First-principles data

* single Ti adatom at a close-packed step of fcc Co(100): RPBE (remark: the same calculation in r2SCAN+rVV10 missed its lab check on barriers) E_d on the upper terrace (hop mechanism) 0.362 eV, hop barrier for an adatom attached at the step's foot, moving along the step 0.186 eV, barrier for adatom descent by rolling over the step edge, from the upper-edge site 0.891 eV, excess energy of the hop-down transition state over the terrace-hop transition state 0.634 eV, push-out barrier for step descent, from the upper edge 0.510 eV, step-edge (Ehrlich–Schwoebel) barrier for interlayer exchange, descent saddle minus terrace saddle 0.253 eV